First-principles data

Ba2SbI(0001) surface [No. 166] by r2SCAN+rVV10 → surface energy per unit area 0.37 J/m2
Mo2SiAs(11-20) surface [No. 187] by GGA-PBEsol → surface energy per unit area 2.39 J/m2
Ca2TlIn(1 1 1) surface [No. 225] by r²SCAN → surface energy per unit area 0.73 J/m2
Tl2Sn2TeS4(1 1 0) surface [No. 15] by r2SCAN+rVV10 → surface energy per unit area 0.32 J/m2
WRe8Ir(1 0 0) surface [No. 38] by r²SCAN → surface energy per unit area 2.76 J/m2
CdTe2 [Pa-3], (302) surface by r²SCAN → surface energy per unit area 0.28 J/m2
Y3ScO6(11-23) surface [No. 148] by r²SCAN → surface energy per unit area 1.40 J/m2
1T'''-MoS2 [P31m], (0001) surface by r2SCAN+rVV10 → surface energy per unit area 0.20 J/m2
TlBa2NbO6(1 1 4) surface [No. 87] by r²SCAN → surface energy per unit area 1.07 J/m2
RhIrSe3(01-12) surface [No. 161] by r2SCAN+rVV10 → surface energy per unit area 0.95 J/m2
CaYHf2N4(1 1 1) surface [No. 10] by r²SCAN → surface energy per unit area 1.27 J/m2
Hg2GaCl5(0 1 2) surface [No. 13] by r2SCAN+rVV10 (remark: perhaps lowered by a distortion) → surface energy per unit area 0.23 J/m2